[LDA] Ba2CaHf3O9 (P4/mmm, no. 123): mean electron mass = 0.46 electron masses
[mBJ] ordered Hf0.5Ti0.5O2 (P-4m2, no. 115) (remark: doubtful): mean electron mass = 1.71 electron masses
[r2SCAN] MgZn4O5 (R3m): mean electron mass = 0.23 electron masses
[r2SCAN] matlockite-type BaFI (P4/nmm), -0.75% uniaxial strain along [110]: mean electron mass = 0.48 electron masses
[PBEsol] GaAlN2 (Cm): mean electron mass = 0.25 electron masses
[LDA] ordered Si0.5Ge0.5 (R-3m, no. 166), +1.5% [0001] uniaxial strain (remark: doubtful: the gap is so narrow that the bands may be inverted): mean electron mass = 0.18 electron masses
[PBEsol] Pb2ZrSnO6 (Pmm2): mean electron mass = 0.34 electron masses
[PBE] Na2Si2O5 (P4/mmm, no. 123): mean electron mass = 0.40 electron masses
[GLLB-SC] ordered Mg0.5Zn0.5O (Cm, no. 8): mean electron mass = 0.36 electron masses
[PBEsol] Y2Sc2InN5 (R3m, no. 160): mean electron mass = 0.33 electron masses
[PBE] HfTiZr2O8 (Immm, no. 71), with the lattice vectors of HfTiGe2O8: mean electron mass = 0.96 electron masses
[GFN1-xTB (tight binding)] ordered Sn0.2Si0.8C (R3m, no. 160): mean electron mass = 0.66 electron masses
[r2SCAN] pre-perovskite PbTiO3: mean electron mass = 1.10 electron masses
[r2SCAN] In2Ga2P3As (R3m, no. 160), +3% [0001] uniaxial strain: mean electron mass = 0.06 electron masses
[PBEsol] GeO2 (C222_1, no. 20): mean electron mass = 0.48 electron masses
[PBEsol] 2H-CuInO2, (11-20)-plane biaxial strain: +1.6% (remark: doubtful: the gap is so narrow that the bands may be inverted): mean electron mass = 0.47 electron masses
[r2SCAN] ZrSi3C4 (P3m1): mean electron mass = 1.18 electron masses
[LDA] ordered Na0.5Li0.5S (P6_3/mmc, no. 194): mean electron mass = 0.95 electron masses
[GLLB-SC] B1 MgS: mean electron mass = 0.39 electron masses
[PBE] Pb2ZrHfSe6 (Cm, no. 8): mean electron mass = 0.67 electron masses
[PBEsol+D3(BJ)] Mg2SiO4 (Fd-3m, no. 227): mean electron mass = 0.39 electron masses
[GLLB-SC] InI, sheet: mean electron mass = 0.25 electron masses
[PBE] Ge3N4 (Fd-3m, no. 227), with the lattice vectors of Si3N4: mean electron mass = 0.37 electron masses
[PBE] ordered PtSe0.25S1.75, atomically thin sheet, +2% equibiaxial in-plane strain: mean electron mass = 0.53 electron masses
[PBE] ordered Hf0.75Ti0.25O2 (C222, no. 21), (001)-plane biaxial strain: +2% (remark: doubtful): mean electron mass = 1.09 electron masses
[PBEsol] Zn5HgS6 (P3m1, no. 156): mean electron mass = 0.15 electron masses
[PBE+D3(BJ)] AlBN2 (P-6m2): mean electron mass = 0.77 electron masses
[LDA] ordered AlAs0.75Sb0.25 (R3m, no. 160), P = 8 GPa: mean electron mass = 0.32 electron masses
[mBJ] MgSeO4 (Cmcm, no. 63): mean electron mass = 0.70 electron masses
[PBEsol] Al2CS (P3m1, no. 156): mean electron mass = 0.37 electron masses
[r2SCAN] RbNbS3 (Amm2, no. 38) (remark: doubtful: the gap is so narrow that the bands may be inverted): mean electron mass = 0.36 electron masses
[PBEsol] Li2Co3TaO8 (R-3m, no. 166), +2% [0001] uniaxial strain: mean electron mass = 1.33 electron masses